formula & case & method & remark & aluminum 2p3/2 ionisation energy referred to the adsorbate-free surface's vacuum level after calibration against a single measured line [eV] \\
\hline
pristine surface of amorphous Al2O3 & Al atom (in C2H6Al; bonded to 2 C, and to 2 O of the surface) of reacted AlMe2Cl (split into C2H6Al (on Al and O) and Cl (on Al)), coverage 0.90 per nm² & PBEsol ΔSCF on r²SCAN+rVV10 geometries & its lab check passed, but had no case like this; one small patch, and a learned potential made the glass; its calibration, in a metal, may not carry over; other products may be lower & 79.86 \\